monoclinic Rh18BiP11 (C2)
functional: PBEsol
mean density of states in a window of roughly ±0.4 eV centred on EF: 0.422 states/eV per atom